Calculations on In5Hf4Sc (P4/mmm, no. 123) with r2SCAN yield a Sc-site μ_spin magnitude (incl. SOC) of 0.45 Bohr magnetons and a net spin moment with SOC of 0.54 μB per formula unit.

Calculations on Pt5Ni5Y2 (Pmmm, no. 47) with r2SCAN yield a Ni-site μ_spin magnitude (incl. SOC) of 0.69 Bohr magnetons, a Pt-site μ_spin magnitude (incl. SOC) of 0.15 Bohr magnetons and a net spin moment with SOC of 3.69 μB per formula unit.

With r²SCAN+U+rVV10, we obtain for CsPbVI6 (P1) a V-site μ_spin magnitude (incl. SOC) of 2.01 Bohr magnetons and a net spin moment with SOC of 2.01 μB per formula unit.

Calculations on CrSbSe (P213) with r2SCAN yield a Cr-site μ_spin magnitude (incl. SOC) of 3.03 Bohr magnetons and a net spin moment with SOC of 3.00 μB per formula unit.

Calculations on Li2UPuN4 (I-4m2) with r2SCAN yield a Pu-site μ_spin magnitude (incl. SOC) of 3.28 Bohr magnetons and a net spin moment with SOC of 3.81 μB per formula unit.

Calculations on VPuTlCl6 (P-31c, no. 163) with r²SCAN+U+rVV10 yield a Pu-site μ_spin magnitude (incl. SOC) of 4.56 Bohr magnetons and a V-site μ_spin magnitude (incl. SOC) of 2.48 Bohr magnetons.

With r2SCAN, we obtain for Ta2Ti2Cu3O12 (C2/m, no. 12) a Cu-site μ_spin magnitude (incl. SOC) of 0.65 Bohr magnetons.

Calculations on SnInTi6 (Pm-3, no. 200) with r2SCAN yield a Ti-site μ_spin magnitude (incl. SOC) of 0.83 Bohr magnetons and a net spin moment with SOC of 7.06 μB per formula unit.

Calculations on Hg2TcZr3 (P4/mmm, no. 123) with r2SCAN yield a Zr-site μ_spin magnitude (incl. SOC) of 0.00 Bohr magnetons.

Calculations on YbPuO4 (R-3m) with r²SCAN+U yield an Yb-site μ_spin magnitude (incl. SOC) of 0.84 Bohr magnetons, a Pu-site μ_spin magnitude (incl. SOC) of 2.75 Bohr magnetons, an O-site μ_spin magnitude (incl. SOC) of 0.09 Bohr magnetons and a net spin moment with SOC of 1.98 μB per formula unit.

Calculations on Ni3FeSn2P6O24 (R3, no. 146) with r²SCAN+U yield a Fe-site μ_spin magnitude (incl. SOC) of 3.94 Bohr magnetons and a net spin moment with SOC of 2.00 μB per formula unit.

Calculations on Ac2FeNpO8 (P-1) with r²SCAN+U yield a Fe-site μ_spin magnitude (incl. SOC) of 2.56 Bohr magnetons and a net spin moment with SOC of 3.00 μB per formula unit.